transition-state theory on optB88-vdW//r²SCAN+rVV10 predicts that MoO2Cl2 adsorbed on a full inhibitor layer of benzaldehyde (bound by benzaldehyde → C7H5O* + ½ H2; 2.0 per nm²), less one molecule per cell, on bare Mo(110) (1.54 nm² cell) (remark: not checked against measurements; with estimated vibrations) has an Arrhenius E_des for intact molecular desorption at 400 °C of 4.32 eV, a common logarithm of k_des in s⁻¹ for the molecularly adsorbed species leaving intact at 250 °C of -23.5, a common logarithm of k_des in s⁻¹ for the molecularly adsorbed species leaving intact at 400 °C of -14.2 and a common logarithm of k_des in s⁻¹ for the molecularly adsorbed species leaving intact at 550 °C of -8.3.
rev-vdW-DF2 predicts that thiophene adsorbed on bare θ-TaN(0001), ending in Ta (molecular adsorption, coverage 1.12 nm⁻²) (remark: the same calculation in r2SCAN+rVV10 missed its lab check; the surface is metastable, as it has a lower form; at best metastable, as a reacted form is lower in r2SCAN+rVV10) has a ΔE_ads (negative means binding) of -3.47 eV.
PBE0-D3(BJ)//ωB97X-D3(BJ) predicts that the gas-phase reaction SiCl3(CH2CH2CH3) + Si(OCH3)(OSiH3)3 → SiCl2(OCH3)(CH2CH2CH3) + SiCl(OSiH3)3 (second reactant: a molecular model of a methoxy group; surface modeled: silica) (remark: not checked against measurements; part of the path wasn't followed, so the barrier may be higher) has a H(TS) − H(separated reactants) at 298 K on the singlet (S = 0) surface of 91.5 kJ mol⁻¹.
unimolecular rate theory on r²SCAN-D4//PBE0-D3(BJ) predicts that gaseous ZnF2 (10 Pa in N2 carrier gas at 100 Pa) (remark: the same calculation in ωB97M-V missed its lab check on main-group rates) has an upper bound on the total one-step unimolecular decomposition rate constant, as log10(k/s⁻¹), at 100 °C of -57.2, an upper bound on the total one-step unimolecular decomposition rate constant, as log10(k/s⁻¹), at 200 °C of -42.8, an upper bound on the total one-step unimolecular decomposition rate constant, as log10(k/s⁻¹), at 300 °C of -33.5 and an upper bound on the total one-step unimolecular decomposition rate constant, as log10(k/s⁻¹), at 400 °C of -27.0.